{"formula": "R-3c IrF3(01-12) on Fd-3m Si(110), fit 2", "xc": "r2SCAN+rVV10", "ideal work of separation [J/m2]": 2.82, "shortest interfacial contact distance [Å]": 1.68, "interface dipole potential step ΔV [eV]": 2.71}
{"formula": "I41/a ZrGeO4(001) on P-3m1 Ge2As2Te5(0001)", "xc": "r2SCAN+rVV10 with HSE06 band edges", "valence band offset (ZrGeO₄ relative to Ge₂As₂Te₅) [eV]": -3.95, "conduction band offset (ZrGeO₄ relative to Ge₂As₂Te₅) [eV]": 1.42}
{"formula": "P63/mmc Zr2InN(0001) on P63/mmc TlInS2(0001)", "xc": "r2SCAN+rVV10 with HSE06 band edges", "remark": "this method failed a lab check: a barrier's change between two metals on one substrate", "Schottky barrier height for electrons [eV]": -0.0756, "Schottky barrier height for holes [eV]": 0.859}
{"formula": "CaMg₂Bi₂(0001)/GaAs(111)B interface", "xc": "r2SCAN+rVV10", "ideal work of separation [J/m2]": 1.25, "shortest interfacial contact distance [Å]": 2.59, "interface dipole potential step ΔV [eV]": -1.63}
{"formula": "Fm-3m Au(111) on R-3m KLaO2(10-14), fit 3", "xc": "r2SCAN+rVV10", "shortest interfacial contact distance [Å]": 2.21, "interface dipole potential step ΔV [eV]": 1.97}
{"formula": "a-Al₂O₃–NbV interface", "xc": "DFT (r2SCAN)", "remark": "a learned potential made the glass", "Φ_m,vac (separated metal slab) [eV]": 3.84, "ideal work of separation with unrelaxed surfaces [J/m2]": 2.64}
{"formula": "V₃Si(100)/TiC(100) interface, fit 2", "xc": "r2SCAN+rVV10", "ideal work of separation [J/m2]": 3.14, "shortest interfacial contact distance [Å]": 1.97, "Φ(V₃Si) − Φ(TiC) [eV]": -0.218}
{"formula": "PrOs₂Si₂", "sg": "No. 139", "xc": "DFT (r2SCAN)", "B_0 [GPa]": 150}
{"formula": "β-Al1.5In0.5O3/β-AlIn0.5Ga0.5O3 on β-AlIn0.5Ga0.5O3(010)", "xc": "a dielectric-dependent hybrid with spin–orbit coupling", "remark": "this method failed a lab check: barrier for holes", "valence band offset (β-Al₁.₅In₀.₅O₃ relative to β-AlIn₀.₅Ga₀.₅O₃) [eV]": -0.160}
{"formula": "cubic CdS(110) covered by Mg(101̄1), fit 3", "xc": "r2SCAN+rVV10 with HSE06 band edges", "remark": "this method failed a lab check: a barrier's change between two metals on one substrate", "Schottky barrier height for electrons [eV]": -0.0880, "Schottky barrier height for holes [eV]": 2.20}
{"formula": "Pm-3m Ca3SnO(110) on Fm-3m Rb2O(110), fit 3", "xc": "r2SCAN+rVV10", "ideal work of separation [J/m2]": 1.09, "shortest interfacial contact distance [Å]": 2.17, "interface dipole potential step ΔV [eV]": 1.51}
{"formula": "SnO(001)/Ca₄Al₆O₁₃(100) interface", "xc": "r2SCAN+rVV10", "ideal work of separation [J/m2]": 0.392, "shortest interfacial contact distance [Å]": 2.17, "interface dipole potential step ΔV [eV]": 0.934}
{"formula": "tetragonal BaTiO₃(210) covered by LaCu₂(101̄0), fit 2", "xc": "r2SCAN+rVV10 with HSE06 band edges", "remark": "this method failed a lab check: a barrier's change between two metals on one substrate", "Schottky barrier height for electrons [eV]": 0.0174, "Schottky barrier height for holes [eV]": 3.27}
{"formula": "ML MoSi₂N₄ on a Nb₂CS₂ electrode", "xc": "r2SCAN+rVV10", "work of separation without relaxation [J/m2]": 0.330, "out-of-plane spacing between the 2D layer and the electrode [Å]": 3.26, "work function Φ of the contact [eV]": 5.77, "shift of the vacuum level caused by the 2D overlayer [eV]": -0.365}
{"formula": "Ccce AuSn4(010) on Fm-3m BaSe(100)", "xc": "r2SCAN+rVV10", "shortest interfacial contact distance [Å]": 2.66, "interface dipole potential step ΔV [eV]": 0.755}
{"formula": "Hg₃S₂Cl₂(100)/TlBiTe₂(101̄4)", "xc": "r2SCAN+rVV10 with HSE06 band edges", "valence band offset (Hg₃S₂Cl₂ relative to TlBiTe₂) [eV]": -1.74, "conduction band offset (Hg₃S₂Cl₂ relative to TlBiTe₂) [eV]": 1.14}
{"formula": "P63/mmc NbSe2(0001) on Pnnm FeAs2(001)", "xc": "r2SCAN+rVV10", "remark": "this method failed a lab check: work of separation", "ideal work of separation [J/m2]": 1.26}
{"formula": "InP(110) covered by PtSi(011)", "xc": "r2SCAN+rVV10 with HSE06 band edges", "remark": "this method failed a lab check: a barrier's change between two metals on one substrate", "Schottky barrier height for electrons [eV]": 0.447, "Schottky barrier height for holes [eV]": 0.935}
{"formula": "β-Al1.5Ga0.5O3/β-Al1.25Ga0.75O3 on β-Al0.5Ga1.5O3(001)", "xc": "a dielectric-dependent hybrid with spin–orbit coupling", "remark": "this method failed a lab check: barrier for holes", "valence band offset (β-Al₁.₅Ga₀.₅O₃ relative to β-Al₁.₂₅Ga₀.₇₅O₃) [eV]": -0.0996}
{"formula": "TiS₃(001)/Se(101̄0) interface", "xc": "r2SCAN+rVV10", "ideal work of separation [J/m2]": 0.272, "shortest interfacial contact distance [Å]": 3.34, "interface dipole potential step ΔV [eV]": -0.0393}
{"formula": "ZrSSe on WSTe", "xc": "r2SCAN+rVV10", "remark": "unreliable, as it has next to no gap", "interlayer binding energy per unit area [meV/Å^2]": 16.9, "d_interlayer [Å]": 3.66, "potential step due to the interface dipole [eV]": 0.688}
{"formula": "R-3c InBO3(10-11) on Pnna SnWO4(010)", "xc": "r2SCAN+rVV10 with HSE06 band edges", "valence band offset (InBO₃ relative to SnWO₄) [eV]": -2.21, "conduction band offset (InBO₃ relative to SnWO₄) [eV]": 0.773}
{"formula": "Ag3Pt on amorphous ZrO2", "xc": "r2SCAN with HSE06 band edges", "remark": "a learned potential made the glass; doubtful", "Schottky barrier height for holes [eV]": 3.64}
{"formula": "AlP(110)/B₆As(101̄1) interface", "xc": "r2SCAN+rVV10", "shortest interfacial contact distance [Å]": 1.95, "interface dipole potential step ΔV [eV]": -1.08}
{"formula": "rhombohedral LaAlO₃(101̄4)/BiAlO₃(112̄0) interface", "xc": "r2SCAN+rVV10", "shortest interfacial contact distance [Å]": 1.87}
{"formula": "Na(110)/Ru(0001) interface", "xc": "r2SCAN+rVV10", "ideal work of separation [J/m2]": 1.64, "shortest interfacial contact distance [Å]": 2.85, "Φ(Na) − Φ(Ru) [eV]": -2.26}
{"formula": "LaTaO₄(001)/cubic CdSe(110) interface", "xc": "r2SCAN+rVV10", "ideal work of separation [J/m2]": 0.574, "shortest interfacial contact distance [Å]": 2.19, "interface dipole potential step ΔV [eV]": -1.31}
{"formula": "cubic CuI(111)A/hexagonal CdSe(101̄0)", "xc": "r2SCAN+rVV10 with HSE06 band edges", "valence band offset (CuI relative to CdSe) [eV]": 0.506, "conduction band offset (CuI relative to CdSe) [eV]": 1.60}
{"formula": "P21/c LaTaO4(001) on P42/mnm MgF2(100)", "xc": "r2SCAN+rVV10", "ideal work of separation [J/m2]": 1.30, "shortest interfacial contact distance [Å]": 2.01, "interface dipole potential step ΔV [eV]": -2.58}
{"formula": "P42/mnm MgF2(110) on Fd-3m Ge(100), fit 2", "xc": "r2SCAN+rVV10", "ideal work of separation [J/m2]": 0.585, "shortest interfacial contact distance [Å]": 2.07, "interface dipole potential step ΔV [eV]": 0.115}
{"formula": "Fm-3m Au(110) on Ibam Ba2ZnSb2(011), fit 4", "xc": "r2SCAN+rVV10", "shortest interfacial contact distance [Å]": 2.60, "interface dipole potential step ΔV [eV]": 1.35}
{"formula": "Ta(110)/VNi₃(112) interface", "xc": "r2SCAN+rVV10", "ideal work of separation [J/m2]": 5.32, "shortest interfacial contact distance [Å]": 2.40, "Φ(Ta) − Φ(VNi₃) [eV]": -0.228}